{"compound": "decomposition of adsorbed Al(CH3)2 to adsorbed Al(CH3) and adsorbed CH3 on Al/Sc-terminated Al3Sc(111)", "method": "rev-vdW-DF2", "remark": "this method puts whole depositions too far uphill", "reaction energy at infinite separation of the adsorbed species [eV]": 0.06}
{"compound": "α-alumina", "space_group": "R-3c", "system": "gallium dopant on an aluminum site, charge 0, atom: O with 3 Al at 1.85 to 1.97 Å and 1 Ga at 1.90 Å, 1.9 Å from the defect", "method": "HSE06 ΔSCF on r2SCAN geometries", "remark": "such values missed their lab check", "ΔEB(O 1s) relative to the perfect crystal [eV]": 0.07}
{"compound": "isolated neutral Ti–In atom pair", "system": "lowest electronic state found, relative to the separate atoms", "method": "scalar-relativistic r2SCAN", "remark": "not checked against measurements", "V(r = 0.25 Å) [eV]": 11020.6, "V(r = 0.3 Å) [eV]": 7165.8, "V(r = 0.35 Å) [eV]": 4824.2, "V(r = 0.4 Å) [eV]": 3378.3, "V(r = 0.45 Å) [eV]": 2442.2, "V(r = 0.5 Å) [eV]": 1816.4}
{"compound": "hexagonal La2O3", "space_group": "P-3m1", "system": "Zn migration by the interstitial mechanism, path: the lowest for long-range travel within one plane, charge 0", "method": "DFT-PBEsol", "remark": "not checked against measurements", "lowest principal value of the elastic dipole difference, saddle point minus orientation-averaged ground state (positive = expansive) [eV]": 2.2, "intermediate principal component of the activation elastic dipole, saddle point minus orientation-averaged ground state (positive if it expands the crystal) [eV]": 10.8, "largest principal value of the saddle-point elastic dipole tensor relative to the orientationally averaged ground-state dipole tensor (positive for lattice expansion) [eV]": 24.7}
{"compound": "polar dissociation of an isolated SnCl2I molecule to SnClI⁺ and Cl⁻ by electron impact", "method": "PBE0-D3(BJ)//ωB97X-D3(BJ)", "remark": "not checked against measurements", "thermodynamic threshold (T = 0 K) [eV]": 7.66}
{"compound": "polar Pca2₁ phase of Hf0.75Zr0.25O2 with 3.12 cat.% Sr and compensating vacancies on 1.56% of O sites", "system": "stress-free, one quasi-random Hf23Zr8SrO63 cell, single domain, axis 1 the long one and 3 along the polarization as counted from fluorite", "method": "hybrid DFT (HSE06)", "remark": "not checked against measurements", "piezoelectric tensor component d33 [pm/V]": -1.6, "piezoelectric tensor component d31 [pm/V]": -3.6, "piezoelectric tensor component d32 [pm/V]": -2.3, "piezoelectric tensor component d15 [pm/V]": -3.8, "piezoelectric tensor component d24 [pm/V]": 5.3, "d33,f piezo coefficient of a clamped thin film (c-axis direction) [pm/V]": -3.27}
{"compound": "hydroxylated m-HfO2(-111) (2.3 terminal OH and 2.3 μ-OH per nm²)", "system": "band of the O-H stretch of OH bonded to Hf (one mode per cell) at the reacting site before the step OH* + aniline → NHPh* + H2O, 1.3 nm² cell", "method": "rev-vdW-DF2", "d_avg of the bonds involved in the stretching mode [Å]": 0.972}
{"compound": "isolated neutral Cl–As atom pair", "system": "lowest electronic state found", "method": "scalar-relativistic r2SCAN", "E_HOMO at R = 1.1 Å [eV]": -3.51, "E_HOMO at R = 1.2 Å [eV]": -3.66, "E_HOMO at R = 1.3 Å [eV]": -3.85, "E_HOMO at R = 1.4 Å [eV]": -4.08, "E_HOMO at R = 1.5 Å [eV]": -4.32, "E_HOMO at R = 1.6 Å [eV]": -4.58}
{"compound": "AlH3(N(CH3)3) adsorbed on Al/Ni-terminated NiAl(110)", "method": "detailed balance with unit sticking on rev-vdW-DF2", "remark": "this method missed its lab check on binding energies", "log10(kd/s⁻¹) for desorption at 200 °C": -2.9, "log10(kd/s⁻¹) for desorption at 300 °C": 0.6, "log10(kd/s⁻¹) for desorption at 400 °C": 3.0}
{"compound": "polar Pca2₁ phase of Hf0.5Zr0.5O2 with 12.5 cat.% Bi and compensating vacancies on 3.12% of O sites", "system": "stress-free, one quasi-random Hf14Zr14Bi4O62 cell, single domain, axis 1 the long one and 3 along the polarization as counted from fluorite", "method": "DFT-PBEsol", "remark": "not checked against measurements", "elastic stiffness C44 [GPa]": 74, "elastic stiffness C55 [GPa]": 41, "elastic stiffness C66 [GPa]": 93}
{"compound": "the reaction CHCHC(C(C)(CH))CHCHC* → CHCHCCHCHC* + CHCC* on Ru(10-11)", "method": "r2SCAN+rVV10//rev-vdW-DF2", "remark": "not checked against measurements", "reaction energy at infinite separation of the adsorbed species [eV]": -0.67}
{"compound": "P42/nmc ZrO2 containing 3.12 cation% Ga, 3.12 cation% Sc and compensating vacancies on 1.56% of O sites", "system": "stress-free, one quasi-random Zr30GaScO63 cell", "method": "DFT (r2SCAN)", "remark": "the same calculation in r2SCAN+rVV10 missed its lab check", "relative energy (polar Pca2_1 phase = 0) [meV per formula unit]": 7.3}
{"compound": "bixbyite indium oxide", "system": "interstitial argon, in the lowest form on its migration path", "method": "hybrid DFT (HSE06)", "remark": "not checked against measurements", "V_rel (q = 0) [Å³]": 21.7}
{"compound": "bare Mo(110)", "system": "reaction [CHO2]* + MoCl5 → Cl* + [CHO2]MoCl4* at a full inhibitor layer of HCOOH (bound by HCOOH → CHO2* + ½ H2; 7.2 per nm²), 1.54 nm² cell, gas at 10 Pa", "method": "transition-state theory on r2SCAN+rVV10", "remark": "not checked against measurements; each molecule is taken to wait as the bound ion; from a constrained structure, not a true saddle; the adsorbed precursor is ionized, so this holds only at about one per cell; the constraint may raise the top; the product can fall back, so it assumes a further step that takes 1 s; with estimated vibrations", "log10(r_net / s⁻¹) per site at 250 °C, competing reactions neglected": -7.1, "log10(r_net / s⁻¹) per site at 400 °C, competing reactions neglected": -6.4, "log10(r_net / s⁻¹) per site at 550 °C, competing reactions neglected": -7.7}
{"compound": "CH2CHCHC/TiSi(210) (Si termination, lattice parameters b < c < a)", "method": "optB88-vdW//rev-vdW-DF2", "remark": "the same calculation in rev-vdW-DF2 missed its lab check", "E_f (vs. CH4(g), H2(g)) [eV]": 4.05}
{"compound": "gaseous Rh(OAc)2⁻", "system": "singlet, anion of: bis(acetato)rhodium", "method": "PBE0-D3(BJ)//ωB97X-D3(BJ)", "singlet-to-triplet electronic energy change [eV]": 0.23}